Computed values

GGA-PBE run on YIn₂GaN₄ in I4/mmm, #139 finished: average volume per atom = 12.8 Å³/atom
LDA run on ordered Cd₀.₅Zn₀.₅Te in P3m1, #156 finished: average volume per atom = 30.4 Å³/atom